Simulation summary

Ti4GaC3 (space group P63/mmc) by r²SCAN -> atomic volume 11.9 Å³ per atom
Ag₄Cu₈AuP₃S₁₆ (space group P1, triclinic) by r²SCAN -> atomic volume 18.8 Å³ per atom